Simulation summary

formula; space group; functional; remark; result
NaCu6O8; Fm-3m; r²SCAN; -; "largest local moment 0.32 μ_B; magnetization 0.19 T; magnitude of the spin polarisation P at the Fermi energy 68 %; energy of the lowest non-ferromagnetic order relative to the ferromagnetic state 5.3 meV per magnetic atom"
Co36IrB35; P1; r²SCAN; the magnetic order is undecided; "largest local moment 0.88 μ_B; magnetization 0.03 T; magnitude of the spin polarisation P at the Fermi energy 7 %"
TiMnN2; R-3m; r²SCAN; -; "largest local moment 3.46 μ_B; magnetization 0.00 T; magnitude of the spin polarisation P at the Fermi energy 0.00 %; energy of the lowest non-ferromagnetic order relative to the ferromagnetic state -60 meV per magnetic atom"
Ba10Ga4O; I222; r²SCAN+rVV10; -; "largest local moment 0.28 μ_B; magnetization 0.04 T; magnitude of the spin polarisation P at the Fermi energy 84 %; energy of the lowest non-ferromagnetic order relative to the ferromagnetic state 7 meV per magnetic atom"
PtNi4; I4/m; r²SCAN; -; "largest local moment 0.86 μ_B; magnetization 0.70 T; magnitude of the spin polarisation P at the Fermi energy 74 %; energy of the lowest non-ferromagnetic order relative to the ferromagnetic state 86 meV per magnetic atom"
LiCrF6; Pna21; r²SCAN+U+rVV10; the magnetic order is undecided; "largest local moment 0.87 μ_B; magnetization 0.12 T; energy of the lowest non-ferromagnetic order relative to the ferromagnetic state 0.0 meV per magnetic atom"
NbSc6Te7Br7; C2; r²SCAN+D4; the magnetic order is undecided; "largest local moment 1.29 μ_B; magnetization 0.04 T; energy of the lowest non-ferromagnetic order relative to the ferromagnetic state 0.0 meV per magnetic atom"
PtSr16Te15O64; P2; r²SCAN; the magnetic order is undecided; "largest local moment 0.54 μ_B; magnetization 0.02 T"